PET-OMAD-S (machine-learned potential) gives w-BN an elastic constant C44 of 312.7 GPa, a Poisson's ratio (Hill average) of 0.130, a Vickers hardness (empirical estimate) of 54.27 GPa, a longitudinal speed of sound in a polycrystal of 15.52 km/s, a transverse speed of sound in a polycrystal of 10.12 km/s and an elastic Debye temperature of 1831 K. Experiment gives it a Knoop hardness of 3400 kgf/mm² (wurtzite), a longitudinal speed of sound of 16000 m/s (wurtzite, orientational average, inelastic X-ray scattering), a transverse speed of sound of 11450 m/s (wurtzite, orientational average, inelastic X-ray scattering) and a Debye temperature of 1400 K (wurtzite, 300 K). Experiment gives BN (cubic, F-43m) a Poisson's ratio of 0.12. PBEsol gives AuCu2In [P-3m1] an elastic constant C44 of 48.70 GPa, a Poisson's ratio (Hill average) of 0.397, a longitudinal speed of sound in a polycrystal of 3.607 km/s, a transverse speed of sound in a polycrystal of 1.494 km/s and an elastic Debye temperature of 200.7 K. SevenNet-l3i5 (machine-learned potential) predicts that Cu2RhPt [I4/mmm] (remark: doubtful: it relaxed to a cell whose proportions differ from the given one's by over 8%) has an elastic constant C44 of 108.5 GPa, a Poisson's ratio (Hill average) of 0.380, a longitudinal speed of sound in a polycrystal of 4.219 km/s, a transverse speed of sound in a polycrystal of 1.859 km/s and an elastic Debye temperature of 262.5 K. Stillinger-Weber (force field) gives ordered HgSe0.25Te0.75 [P-4m2] an elastic constant C44 of 18.53 GPa, a Poisson's ratio (Hill average) of 0.346, a longitudinal speed of sound in a polycrystal of 2.820 km/s, a transverse speed of sound in a polycrystal of 1.367 km/s and an elastic Debye temperature of 143.7 K. SevenNet-0+D3(BJ) (machine-learned potential) gives CdCS3 [R-3c] an elastic constant C44 of 10.73 GPa, a Poisson's ratio (Hill average) of 0.401, a longitudinal speed of sound in a polycrystal of 4.379 km/s, a transverse speed of sound in a polycrystal of 1.783 km/s and an elastic Debye temperature of 222.3 K. PBE predicts that Ir3Si [Pm-3m] has an elastic constant C44 of 173.6 GPa, a Poisson's ratio (Hill average) of 0.307, a longitudinal speed of sound in a polycrystal of 5.189 km/s, a transverse speed of sound in a polycrystal of 2.736 km/s and an elastic Debye temperature of 377.0 K. PBEsol predicts that fluorite-type AuIn2 (pressure: 2 GPa) has an elastic constant C44 of 27.13 GPa, a Poisson's ratio (Hill average) of 0.369, a longitudinal speed of sound in a polycrystal of 3.310 km/s, a transverse speed of sound in a polycrystal of 1.508 km/s and an elastic Debye temperature of 179.1 K. Measurements on AuIn2 (CaF2 type, Fm-3m) at ambient pressure find a Debye temperature of 187 K (calorimetric, extrapolated to 0 K). PET-OMAD-S (machine-learned potential) gives Ti2CuGa [P4/mmm] an elastic constant C44 of 82.64 GPa, a Poisson's ratio (Hill average) of 0.337, a longitudinal speed of sound in a polycrystal of 5.166 km/s, a transverse speed of sound in a polycrystal of 2.559 km/s and an elastic Debye temperature of 351.2 K.